transition-state theory on r2SCAN+rVV10 predicts that the reaction B-N + H2 → B-H + H-N of one molecule with one B-N bond in amorphous sp²-bonded BN (at one 1.44 Å bond picked as typical, with the attacked B bonded to 3 N, and the leaving N to 3 B at angles of 110° and 119° to the bond) (remark: not checked against measurements; the glass is a bond-switching model; other bonds change too; may be several orders of magnitude too high; no tunnelling or back reaction) has a log10 of the first-order rate constant in s⁻¹ at 25 °C for a molecule adjacent to the bond of -23.6 and a base-10 logarithm of the per-bond reaction rate in s⁻¹ under equilibrium with the gas phase (p = 1 bar, T = 25 °C) of -28.5.